DFT results

1. B4 ZnO, Mn_Zn, charge q = 0, 2S = 5: r2SCAN on-site force constant of Mn (softest direction) 10.1 eV/Å², on-site force constant of Mn (intermediate direction) 10.9 eV/Å², on-site force constant of Mn (stiffest direction) 10.9 eV/Å²